Within r²SCAN, Co substituting for Ni (site 2 of 3) in Fe3Pt2Ni5 (P4/mmm) (10% Co) is found to have a density of states within about 0.4 eV of the Fermi energy of 0.891 states/eV per atom, a spin polarization near the Fermi level of -59.63 %, a total magnetization of the cell of 26.79 μB and a largest local magnetic moment (spin contribution) of 3.010 μB.

Within SCAN+rVV10, neutral N in an interstitial position in Ti6VSb2 (P-62m) (cell size N_atoms = 27) is found to have a density of states within about 0.4 eV of the Fermi energy of 0.922 states/eV per atom.

Cd substituting for Nb in NbS (P3m1) (1 in 18) was studied in HSE, where its density of states within about 0.4 eV of the Fermi energy equals 0.488 states/eV per atom.

Within r²SCAN, CeRh3B2 (P6/mmm) is found to have a density of states within about 0.4 eV of the Fermi energy of 0.571 states/eV per atom, a spin polarization near the Fermi level of 27.84 % and a largest local magnetic moment (spin contribution) of 0.911 μB. Experiment gives it an ordered moment of 0.56 μB (CeCo3B2 type, for Ce, localized Ce 4f contribution only, polarized neutron diffraction).

MgZr3N (Pm-3m) was studied in BEEF-vdW, where its density of states within about 0.4 eV of the Fermi energy equals 0.594 states/eV per atom.

Within HSE03, ScHfIr2 (Cmmm) is found to have a density of states within about 0.4 eV of the Fermi energy of 0.357 states/eV per atom.

Within rev-vdW-DF2, LaPtGe2 (Cmcm) is found to have a density of states within about 0.4 eV of the Fermi energy of 0.395 states/eV per atom.

A neutral missing F atom (site 2 of 3) in AgRhF5 (C2/c) (cell size N_atoms = 28) was studied in GGA-PBEsol, where its density of states within about 0.4 eV of the Fermi energy equals 0.702 states/eV per atom, its spin polarization near the Fermi level equals -26.07 %, its total magnetization of the cell equals 2.794 μB and its largest local magnetic moment (spin contribution) equals 0.374 μB.

Within DFT-LDA, a neutral missing Ca atom (next to 10 Ag and 8 Zn) in Ca2Ag5Zn5 (Pmmm) (cell size N_atoms = 24) is found to have a density of states within about 0.4 eV of the Fermi energy of 0.411 states/eV per atom.

Within HSE, Ca2LaYGa4Si4 (C2/m) is found to have a density of states within about 0.4 eV of the Fermi energy of 0.298 states/eV per atom.

Within GGA-PBEsol, Br substituting for O (site 1 of 3) in Sr2Cu3O5 (Cmmm) (10% Br) is found to have a density of states within about 0.4 eV of the Fermi energy of 0.215 states/eV per atom.

Within GGA-PBEsol, Lu substituting for Sc in Sc3RuAl3Sn2 (P-62m) (1 in 9) is found to have a density of states within about 0.4 eV of the Fermi energy of 0.357 states/eV per atom.